Mg2Ge2AsP3 in C2 by r²SCAN+rVV10 -> ΔH_f -0.4 eV per atom